## Sn7C (P-43m), +1.5% shear strain between [001] and [110]
DFT (r2SCAN) results
lowest zone-centre optic mode frequency (negative when imaginary): 44.17 cm-1

## In3GaSe2S2 (R3m), -1% biaxial strain in the (0001) plane
HSE06+D3(BJ) results
lowest zone-centre optic mode frequency (negative when imaginary): 23.20 cm-1

## Ca1 Mg1 S2 (P4/mmm)
DFT (r2SCAN) results
lowest zone-centre optic mode frequency (negative when imaginary): 114.9 cm-1

## Al1 F6 Fr2 Na1 (Fm3̄m)
PET-MAD-S 1.6 (machine-learned potential) results
lowest zone-centre optic mode frequency (negative when imaginary): 47.78 cm-1